{"formula": "rhombohedral Co1 Ge2 Sr1", "sg": "R-3m", "case": "neutral Co monovacancy, 32-atom supercell", "xc": "DFT (r2SCAN)", "remark": "doubtful", "total spin moment per cell [μB]": 6.033}
{"formula": "monoclinic ordered Sn0.5Si0.5", "sg": "P21", "xc": "hybrid DFT (HSE06)", "calculated bandgap [eV]": 0.69}
{"formula": "monoclinic Ca2 La1 Nb1 O6", "sg": "Pc", "case": "substitutional Cl impurity at the O site (site 6 of 6), 1 of 24 replaced", "xc": "DD-RSH-CAM", "calculated largest eigenvalue gap in the neighborhood of the Fermi level [eV]": 3.698, "calculated energy of the lowest unoccupied state relative to the highest occupied state [eV]": 2.804, "total spin moment per cell [μB]": 1, "maximum local spin moment [μB]": 0.529}
{"formula": "HfNi4Al3", "sg": "R-3m", "case": "Zn substituting for Al (8-fold site), 1 in 12", "xc": "SOGGA", "density of states within about 0.4 eV of the Fermi energy [states/eV per atom]": 0.534}
{"formula": "monoclinic Ga3 N1 P1 Sb1", "sg": "Cm", "xc": "r²SCAN+SOC", "density of states within about 0.2 eV of the Fermi energy [states/eV per atom]": 0.091}
{"formula": "orthorhombic Al1 Ga5 P4 Sb2", "sg": "Pmm2", "case": "substitutional Se impurity at the Sb site, 1 of 8 replaced", "xc": "DFT (PBEsol)", "substitutional energy [eV]": -0.31}
{"formula": "trigonal Hf1 Pt1 S6 Sn1", "sg": "P312", "case": "isolated sheet, 4-layer", "xc": "HISS", "remark": "doubtful: the cell may not be fully relaxed", "calculated bandgap [eV]": 2.68}
{"formula": "orthorhombic ordered PbSe0.125S0.625Te0.25", "sg": "Fmm2", "xc": "DFT (r2SCAN)", "remark": "doubtful: the cell's symmetry or starting geometry may have kept it from a lower structure", "mixing energy relative to Pb4Se3Te and Pb4S3Te in the Fmmm structure [meV per atom]": 4.086}